DFT results

A surface Zr atom (bonded to 7 O, and to O of the adsorbate; 1.2 Å below the adsorbate-free surface's top heavy atom) beside the adsorbed product of the step OH* + MeSO3H → O3SMe* + H2O on monoclinic ZrO2(-111) hydroxylated to 4.5 bridged OH groups/nm² (coverage = 0.75/nm2) was studied in r2SCAN ΔSCF on r2SCAN+rVV10 geometries (remark: its lab check passed, but had no case like this; the product may have lower forms; less sure for a transition metal in a compound), where its core-level Zr 3d5/2 binding-energy shift (relative to the substrate's own line) equals 0.46 eV, its initial-state part of the Zr 3d5/2 shift (relative to the substrate's own line) equals 0.40 eV and its final-state (screening) part of the Zr 3d5/2 shift (relative to the substrate's own line) equals 0.06 eV.
Within PBEsol ΔSCF on r2SCAN+rVV10 geometries, a Zr atom (bonded to 3 N and 5 C) of intact adsorbed ZrCp(NMe2)3 on clean Rh(111) surface (coverage = 1.01/nm2) (remark: not checked against measurements; less sure for a transition metal in a compound) is found to have a core-level Zr 3d5/2 binding-energy shift (relative to Zr bonded to 3 N and 5 C in gaseous ZrCp(NMe2)3, after adding the adsorbate-free surface's work function) of 0.43 eV.
A Zr atom (in C12H34N4Zr; bonded to 4 N, and to O of the surface) of reacted Zr(NEtMe)4 (turned into C12H34N4Zr (with H2 from the slab, on O)) on a-SiO2 with OH coverage of 4.1 nm⁻² (coverage = 0.69/nm2) was studied in r2SCAN ΔSCF on r2SCAN+rVV10 geometries (remark: not checked against measurements; one small patch, and a learned potential made the glass; the surface is metastable, as it has a lower form; other products may be lower; less sure for a transition metal in a compound), where its core-level Zr 3d5/2 binding-energy shift (relative to Zr bonded to 4 N in gaseous Zr(NEtMe)4) equals 1.88 eV, its initial-state part of the Zr 3d5/2 shift (relative to Zr bonded to 4 N in gaseous Zr(NEtMe)4) equals 2.27 eV and its final-state (screening) part of the Zr 3d5/2 shift (relative to Zr bonded to 4 N in gaseous Zr(NEtMe)4) equals -0.39 eV.